Computed values

## Ti4VRh3 (I4/mmm)
r2SCAN results
remark: metallic, and in good metals electrons carry most of the heat
Wiedemann–Franz electronic thermal conductivity at room temperature: 24 W/(m·K)
bulk/shear modulus ratio: 2.76
P-wave velocity VP: 6.07 km/s
shear-wave speed cs: 3.00 km/s
Debye-averaged speed of sound: 3.37 km/s
θ_Debye: 411 K
minimum lattice contribution to the thermal conductivity: 1.1 W/(m·K)

## tetragonal Rh2NbAl (P4/mmm, no. 123)
r2SCAN results
remark: metallic, and in good metals electrons carry most of the heat
electronic thermal conductivity at room temperature from the Wiedemann–Franz law (PBEsol): 62 W/(m·K)
bulk/shear modulus ratio: 2.00
P-wave velocity VP: 6.37 km/s
shear-wave speed cs: 3.49 km/s
Debye-averaged speed of sound: 3.89 km/s
θ_Debye: 475 K
minimum lattice contribution to the thermal conductivity: 1.3 W/(m·K)

## Sb2AsTe (R-3m)
r2SCAN+rVV10 results
remark: metallic, and in good metals electrons carry most of the heat
electronic thermal conductivity at room temperature from the Wiedemann–Franz law (PBEsol+SOC): 39 W/(m·K)
bulk/shear modulus ratio: 4.28
P-wave velocity VP: 3.56 km/s
shear-wave speed cs: 1.50 km/s
Debye-averaged speed of sound: 1.70 km/s
θ_Debye: 168 K
minimum lattice contribution to the thermal conductivity: 0.40 W/(m·K)

## cubic ScTiCo4 (F-43m, no. 216)
r2SCAN results
remark: metallic, and in good metals electrons carry most of the heat
Wiedemann–Franz electronic thermal conductivity at room temperature: 17 W/(m·K)
bulk/shear modulus ratio: 2.79
P-wave velocity VP: 5.74 km/s
shear-wave speed cs: 2.83 km/s
Debye-averaged speed of sound: 3.17 km/s
θ_Debye: 402 K
minimum lattice contribution to the thermal conductivity: 1.1 W/(m·K)